amorphous ternary oxide containing indium and gallium in a mole ratio of 3 to 1, random O atom, defect-free
functional: r2SCAN with half a core hole
remark: such values missed their lab check; a learned potential made the glass
O K-edge centroid scatter (1σ, 32 sites): 0.31 eV
E_centroid (O K-edge XAS, 528–548 eV, 1 eV broadening, calibrated to expt. ZnO peak, avg. of the 8 sites bonded to 2 In + 1 Ga): 538.61 eV
O K-edge XAS centroid (528–548 eV, 1 eV broadening, calibrated to the measured ZnO peak, averaged over the 6 O sites bonded to 3 In): 538.24 eV
E_centroid (O K-edge XAS, 528–548 eV, 1 eV broadening, calibrated to expt. ZnO peak, avg. of the 5 sites bonded to 3 In + 1 Ga): 538.56 eV
O K-edge XAS centroid (528–548 eV, 1 eV broadening, calibrated to the measured ZnO peak, averaged over the 6 O sites bonded to 4 In): 538.43 eV
E_centroid (O K-edge XAS, 528–548 eV, 1 eV broadening, calibrated to expt. ZnO peak, avg. of the 6 sites bonded to 1 In + 2 Ga): 538.90 eV

GaP, Ga vacancy (V_Ga), in its lowest form at each charge
functional: HSE06 hybrid DFT
remark: not checked against measurements
formation energy change ΔE_form at the VBM for defect charge -3 and a -1.5% hydrostatic change in cell volume: -107 meV
formation energy change ΔE_form at the VBM for defect charge -3 and a +1.5% hydrostatic change in cell volume: 85 meV
formation energy relative to the unstrained crystal at -2% biaxial strain in the (001) plane, most stable orientation, defect charge -3, Fermi energy at the valence band edge: -437 meV
formation energy relative to the unstrained crystal at +2% biaxial strain in the (001) plane, most stable orientation, defect charge -3, Fermi energy at the valence band edge: -312 meV
formation energy at -1% strain under [110] uniaxial stress relative to the unstrained crystal, charge state -3, energetically most favourable orientation, Fermi level at the valence band maximum: -222 meV
formation energy at +1% strain under [110] uniaxial stress relative to the unstrained crystal, charge state -3, energetically most favourable orientation, Fermi level at the valence band maximum: -71 meV

4H-SiC, pair made of a P-on-Si substitution and a H interstitial (P_Si–H_i), 4H polytype, charge 0, Cs symmetry, local vibrational mode: the 5th highest of 5, mostly of atoms other than the defect's H and P, in a phonon gap
functional: r2SCAN meta-GGA
fractional contribution to the mode kinetic energy from a C neighbour 1.98 Å away from the P of the defect: 0.61
normalised kinetic energy distribution (KED) weight of the Si atom contributing more to the mode out of 2 nearby: 0.06
mode kinetic energy fraction on the smaller contributor of 2 nearby Si atoms: 0.06

gas-phase SiOF2 fragmenting into SiF2 and atomic oxygen
functional: B2GP-PLYP-D3(BJ)//ωB97X-D3(BJ)
remark: not checked against measurements
0 K bond dissociation energy: 5.23 eV

free-standing (110) slab of polar orthorhombic (Pca21) Hf0.5Zr0.5O2 with 8 cation layers, polar axis c, Hf and Zr in alternate planes, with 3 H2O taken up on each face per 37 Å² cell
functional: r2SCAN on r2SCAN+rVV10 geometries
remark: not checked against measurements
energy measured from the monoclinic (P21/c) bulk and a reservoir of free H2O at 0 K: -50.6 meV per cation
total energy of the corresponding bulk phase relative to the bulk m-phase (P21/c): 55.3 meV per cation

Cl at an interstitial site in a-InGaZnO4, at a site where it rests at charge -1 as a chloride ion, with Cl bonded to In at 2.57 Å, In at 2.71 Å, In at 2.99 Å, Fermi level at the conduction band minimum, against ½Cl2
functional: HSE06 (relaxed in HSE06)
remark: a learned potential made the glass; not checked against measurements; one site in one model
charged-state formation energy (q = -1): -1.07 eV

CaZn2Al2 [I4/mmm, no. 139], (101) top surface, current in that plane and perpendicular to [010], single crystal with fully diffuse surfaces
functional: r2SCAN + a Boltzmann size-effect model
remark: not checked against measurements; its bulk resistivity comes from a calculation that missed its lab check
ρ(295 K) of a square wire, w = h = 5 nm: 31.8 μΩ-cm
ρ(295 K) of a square wire, w = h = 10 nm: 21.0 μΩ-cm
ρ(295 K) of a square wire, w = h = 20 nm: 15.4 μΩ-cm

amorphous mixed oxide of indium, gallium and zinc in the atomic proportions 1:3:2, O atom (bonded to 1 In, 2 Ga and 1 Zn; to 2 Ga and 1 Zn without the defect; 3.64 Å from the defect) at an O vacancy (charge +2; the missing O was bonded to 1 In and 2 Ga; nearest metals Ga at 2.3 Å, In at 2.3 Å, Ga at 2.8 Å, Ga at 3.2 Å and Ga at 3.2 Å)
functional: r2SCAN meta-GGA
remark: not checked against measurements; a learned potential made the glass; without the cell's charged background, about 0.2 eV higher per unit of positive charge; with the core hole its sign may differ
O 1s XPS binding energy shift (initial-state approximation) referenced to the mean of all O sites in the defect-free film: 0.64 eV
O 1s binding energy shift in the initial-state approximation, relative to the same atom without the defect: 0.19 eV

the aqueous cleavage of the Si-O bond of Si(OSiH3)2(OH)-OSiH3 (a cluster model of SiO2) by water (helped by H2PO4⁻), 3 further explicit waters, etchant at 1 mol/L, associative path
functional: LC-ωPBE-D3(BJ)/SMD//B3LYP-D4
remark: this method missed its lab check; in ωB97M-V/SMD it lies below a neighboring minimum, so is no barrier from that side
G(TS3, H transfer) − G(isolated reactants) at 25 °C: 52.3 kJ mol⁻¹
TS4 Gibbs energy ΔG referenced to the separate reactants at 25 °C (Si–O bond rupture): 55.7 kJ mol⁻¹

surface reaction Rh(CH3CH(CH2)CH3)(ads) → Rh(ads) + CH3CH(CH2)CH3(ads) on RhAl(110), Al/Rh-terminated
functional: optB88-vdW//rev-vdW-DF2
remark: the same calculation in rev-vdW-DF2 missed its lab check
activation barrier relative to the adsorbed reactant: 0.79 eV

amorphous Ga-Zn oxide (Ga:Zn = 5:1), O atom (bonded to 2 Ga and 1 Zn; 3.06 Å from the defect) at interstitial H (charge -1; as H on metal; nearest metals Ga at 1.5 Å, Ga at 1.8 Å, Ga at 3.0 Å, Ga at 3.1 Å and Ga at 3.2 Å)
functional: r2SCAN meta-GGA
remark: not checked against measurements; a learned potential made the glass; usually not the lowest form at this charge; without the cell's charged background, about 0.2 eV higher per unit of positive charge; with the core hole its sign may differ
O 1s XPS binding energy shift (initial-state approximation) referenced to the mean of all O sites in the defect-free film: -0.45 eV
O 1s binding energy shift in the initial-state approximation, relative to the same atom without the defect: -0.34 eV

ligand-exchange pathway from TiBr4 + SiH2Cl2 to TiHBr3 + SiHBrCl2 in the gas phase
functional: ωB97M-V//ωB97X-D3(BJ)
Eckart transmission coefficient for the highest-energy transition state at 100 °C: 1
Eckart transmission coefficient for the highest-energy transition state at 200 °C: 1
Eckart transmission coefficient for the highest-energy transition state at 300 °C: 1
Eckart transmission coefficient for the highest-energy transition state at 400 °C: 1